DFT results

LDA run on Y2IrNi in Amm2, (010) surface, d_slab = 7.7 Å finished: density of states within about 0.2 eV of the Fermi level = 0.748 states/eV per atom
HSE06 run on Pt2Au in I4/mmm finished: calculated band gap = 0.00 eV